Simulation summary

PET-OMat-S (machine-learned potential) run on tetragonal MoRhNiAg (space group P4mm) finished: volume = 14 Å³/atom
HSE06 hybrid DFT run on Mg2Mn2S3Se (space group Cm), +3% uniaxial strain along [001] finished: volume = 24 Å³/atom